First-principles data

## Co₂Y₂O₃S₃ in P4̄m2
PBE+U results
density of states within about 0.2 eV of the Fermi level: 0.273 states/eV per atom
spin polarisation near the Fermi level: 54.73 %
largest spin moment on one atom: 2.057 μB

## Mo₂TiHfSi₄ in Pmm2
r2SCAN+rVV10 results
density of states within about 0.2 eV of the Fermi level: 0.476 states/eV per atom